crystal & symmetry & case & functional & remark & surface formation energy [J/m^2] \\
\hline
hexagonal Cu$_2$Sn$_3$ & P6$_3$/mmc & (0001) face, d$_{slab}$ = 12.6 Å & DFT-LDA & doubtful: it includes the strain energy of another functional's geometry & 0.86 \\
monoclinic Sr$_2$SnO$_2$S$_2$ & C2/m & (0 1 0) face, d$_{slab}$ = 3.8 Å & DFT (PBEsol) & - & 0.57 \\
tetragonal Cr$_2$As & P4/nmm & (1 0 0) face, d$_{slab}$ = 5.2 Å & DFT (PBEsol) & doubtful & 2.07 \\
RbSiH3 & P21/m & (001) surface, 13.2 Å film & DFT (PBEsol) & - & 0.21 \\
Mg2Ru2P & P4/mbm & (100) surface, 12.0 Å film & PET-OMAD-S (machine-learned potential) & - & 2.05 \\
orthorhombic MgCd$_2$S$_2$Se & Imm2 & (1 0 0) face, d$_{slab}$ = 10.4 Å & PBEsol+D3 & doubtful: it includes the strain energy of another functional's geometry & 0.68 \\
Ti5In4Al & P4/mmm & (101) surface, 11.6 Å film & HSE06 hybrid DFT & doubtful: it includes the strain energy of another functional's geometry & 1.77 \\
hexagonal Ca$_2$Pd$_6$Ge$_3$ & P$\bar{6}$2m & (10$\bar{1}$0) face, d$_{slab}$ = 12.6 Å & r²SCAN+SOC & doubtful: it includes the strain energy of another functional's geometry & 1.04 \\
rhombohedral Mg$_2$HgZn$_2$Se$_5$ & R3m & (11$\bar{2}$0) face, d$_{slab}$ = 8.3 Å & HSE06 hybrid DFT & - & 0.33 \\
Rb2TcBr2I4 & C2/m & (110) surface, 12.3 Å film & MACE-MPA-0 (machine-learned potential) & - & 0.02 \\
triclinic ordered In$_{0.5}$Al$_{0.5}$Se & P$\bar{1}$ & (1 0 0) face, d$_{slab}$ = 14.8 Å & DFT-LDA & doubtful: it includes the strain energy of another functional's geometry & 0.60 \\
hexagonal Ti$_4$C$_2$GeSn & P$\bar{6}$m2 & (11$\bar{2}$0) face, d$_{slab}$ = 6.2 Å & r²SCAN+rVV10 & - & 2.54 \\
rhombohedral NaScS$_2$ & R$\bar{3}$m & (11$\bar{2}$0) face, d$_{slab}$ = 7.4 Å & SevenNet-l3i5 (machine-learned potential) & - & 0.66 \\
monoclinic MnGa$_2$O$_4$ (manganese gallate) & C2/m & (0 1 0) face, d$_{slab}$ = 6.0 Å & HSE06 hybrid DFT & not the ground state & 0.89 \\
NiCu5 & P-3m1 & (11-20) surface, 5.0 Å film & r2SCAN meta-GGA & - & 1.98 \\
MoNi2 & P6/mmm & (10-11) surface, 10.2 Å film & GAM & doubtful: it includes the strain energy of another functional's geometry & 2.70 \\